Computed values

## SrRhGe3 (I4mm)
SevenNet-0 (machine-learned potential) results
remark: without LO-TO splitting
highest optical phonon frequency at Γ: 205 1/cm

## ordered Rb₀.₅Na₀.₅Mg₀.₂₅Zn₀.₇₅As (Fmm2), pressure: 4.5 GPa
PBEsol results
remark: without LO-TO splitting
highest optical phonon frequency at Γ: 317 1/cm

## Sr₃Mg₂Cu₂As₄ (P3̄m1)
PBEsol results
remark: without LO-TO splitting
highest optical phonon frequency at Γ: 289 1/cm

## Ti3Li (P4/mmm)
r²SCAN results
remark: without LO-TO splitting
highest optical phonon frequency at Γ: 312 1/cm